Calculated properties

Calculations on interstitially incorporated H close to where the SiO2 film meets the Si(001) substrate in model 2 (depth 0.4 Å in Si (interface 2), bonded to 2 Si in charge state +1 and to 1 Si in charge state -1) with TASK (remark: one site in one model; a metastable level in HSE06; its depth differs with its charge; the same calculation in HSE06 missed its lab check) yield a trap energy ET − EV for the +1/0 transition, referenced to the Si valence band of 0.68 eV.